DFT results

Within hybrid DFT (HSE06), Pr2S2Te (I4/mmm) is found to have a magnetic moment of 0.80 μB per atom.
The (100) surface of YFe4Si2 (P42/mnm) (3.5 Å film) was studied in MS-B86bl, where its magnetic moment equals 1.05 μB per atom.
Within DFT (r2SCAN), the KMnCl3 (100) surface (P4/mbm) (t_film = 10.3 Å) (remark: not the ground state) is found to have a magnetic moment of 1.00 μB per atom.
ZrCrMo5P4 (Amm2) was studied in v2-sregTM, where its magnetic moment equals 0.18 μB per atom.
the Co3Cu (110) surface (P4/mmm) (t_film = 7.0 Å) was studied in DFT (r2SCAN), where its magnetic moment equals 1.38 μB per atom.
Within MVS, the FeN4 (110) surface (P-1) (t_film = 5.3 Å) is found to have a magnetic moment of 0.67 μB per atom.
A slab model of the (10-10) surface of CoSn (~10 Å thick, outermost Sn replaced by Pb) was studied in BEEF-vdW, where its magnetic moment equals 0.44 μB per atom.
Within DFT (r2SCAN), Fe5CoPdPt3 (Pmm2) is found to have a magnetic moment of 1.91 μB per atom.
the FeCoNi2 (10-10) surface (P-3m1) (t_film = 4.3 Å) was studied in HISS, where its magnetic moment equals 1.72 μB per atom.
the FeIr5In4 (110) surface (P4/mmm) (t_film = 8.5 Å) was studied in DFT (PBEsol), where its magnetic moment equals 0.38 μB per atom.
Within AM05, the (100) surface of Co5Cu2 (Immm) (4.9 Å film) is found to have a magnetic moment of 1.24 μB per atom.
Within DFT (PBEsol), Pt2Co3NiCu6 (Cm) is found to have a magnetic moment of 0.42 μB per atom.